Computed values

- NbCu (space group R$\bar{3}$m): PBE enthalpy of formation 0.25 eV/atom
- HfMoN$_2$ (space group P$\bar{6}$m2): PBE enthalpy of formation -0.84 eV/atom
- Pb$_2$Pd$_3$Al (space group R$\bar{3}$m): PBE enthalpy of formation -0.34 eV/atom
- Ba2TiNbS6 (space group P-3m1): PBEsol enthalpy of formation -1.65 eV/atom
- ordered InSe$_{0.5}$S$_{0.5}$ (space group R3m): r2SCAN+D3(BJ) enthalpy of formation -0.70 eV/atom
- GaAlBAs$_3$ (space group P3m1): PBE enthalpy of formation -0.09 eV/atom
- Sr2HfSnO6 (space group P4/mmm): PBE enthalpy of formation -2.82 eV/atom
- Ru$_2$Co$_5$Ge$_2$Si$_2$ (space group P3m1): WC (remark: doubtful: it includes the strain energy of another functional's geometry) enthalpy of formation -0.17 eV/atom
- germanium dioxide (space group I4$_1$/amd): SCAN enthalpy of formation -1.79 eV/atom; vs expt.: GeO2 (phase not stated): formation enthalpy -538 kJ/mol (298 K)
- molybdenum monocarbide (space group P6$_3$/mmc): SevenNet-0 (machine-learned potential) enthalpy of formation -0.10 eV/atom; vs expt.: MoC (phase not stated): formation enthalpy -2 kcal/mol (298 K)
- LaBiTi2O6 (space group R32): PBE enthalpy of formation -2.61 eV/atom
- HfNbO4 (space group P21/m): PBEsol enthalpy of formation -3.08 eV/atom